Computed values

K2NaNbO4 (space group I-4), (100) surface, 14.3 Å film
functional: DFT-PBEsol
EA: 2.2 eV

InGaAlP3 (space group Cc), (010) surface, 11.9 Å film
functional: DFT-PBEsol
EA: 4.1 eV

(100)-oriented orthorhombic BaLaNO surface (space group Pca2₁, no. 29), 7.4 Å thin film
functional: HISS
EA: 1.0 eV

(110)-oriented chalcopyrite ZnSiSb₂ surface, 10.7 Å thin film
functional: DFT-PBEsol
EA: 4.5 eV

Ga4TeSeS2, sheet
functional: DFT-HSE06
remark: doubtful
EA: 3.5 eV

orthorhombic CaO₄Cl₂ (space group Ccce, no. 68), nanosheet, 1 monolayer
functional: DFT (LDA)
EA: 1.9 eV

(100)-oriented tetragonal Mg₂SnSiP₄ surface (space group I4̄, no. 82), 11.6 Å thin film
functional: DFT-HSE06
EA: 3.7 eV

(001)-oriented monoclinic Si surface (space group P2₁/m, no. 11), slab thickness 15.7 Å, H-passivated
functional: DFT-PBEsol
EA: 4.0 eV

Hg3S2Se (space group P3m1), (11-20) surface, 4.2 Å film
functional: DFT-HSE06
EA: 4.0 eV

(101̄0)-oriented rhombohedral Ba₂NF surface (space group R3̄m, no. 166), 10.2 Å thin film
functional: DFT (LDA)
EA: 0.6 eV

(112̄0)-oriented trigonal PbCdSnS₃ surface (space group P3m1, no. 156), 8.1 Å thin film
functional: sX-LDA
EA: 3.4 eV

In2Ga2P3As (space group P3m1), (11-20) surface, 10.1 Å film
functional: DFT-r2SCAN
EA: 3.8 eV

Zn2SnGeAs4 (space group I-4), (100) surface, 14.4 Å film
functional: DFT-PBEsol
EA: 4.6 eV

(112̄0)-oriented rhombohedral MgZrO₃ surface (space group R3̄, no. 148), 5.3 Å thin film
functional: DFT-HSE06
EA: 2.2 eV

(112̄0)-oriented trigonal InAlAs₂ surface (space group P3m1, no. 156), 8.3 Å thin film
functional: DFT-HSE06
EA: 3.6 eV

PtTeSe4 (space group C2/m), sheet, 1 layer
functional: rVV10
EA: 4.7 eV

CuInS2 (space group Pnma), (100) surface, 19.2 Å film
functional: SOGGA
EA: 5.0 eV
measured: CuInS2 (chalcopyrite, I-42d): electron affinity 4.04 eV

(010)-oriented monoclinic MgZn₃SeTe₃ surface (space group Cm, no. 8), 6.4 Å thin film
functional: DFT-PBEsol
EA: 3.4 eV

(112̄0)-oriented trigonal ScCuSe₂ surface (space group P3m1, no. 156), 11.7 Å thin film
functional: r²SCAN+SOC
EA: 3.8 eV

K2CdCl4 (space group C2/m), (100) surface, 5.7 Å film
functional: DFT (LDA)
EA: 2.6 eV

(101)-oriented tetragonal Al₂TeSe₄ surface (space group I4/m, no. 87), 9.7 Å thin film
functional: r²SCAN+D4
EA: 4.1 eV

CsAlTe2 (space group I4/mcm), (100) surface, 9.0 Å film
functional: LAK
EA: 2.6 eV

monoclinic InSiS₃ (space group C2/m, no. 12), nanosheet, 1 monolayer
functional: mTASK
EA: 3.8 eV

(001)-oriented orthorhombic BaMgS₂ surface (space group Pnma, no. 62), 20.7 Å thin film
functional: r²SCAN+rVV10
EA: 3.4 eV